Computed values

FeInY$_2$ in P4/mmm, tetragonal by DFT (r2SCAN) -> distance between the nearest yttrium and iron atoms 3.04 Å, distance between the nearest yttrium and indium atoms 3.27 Å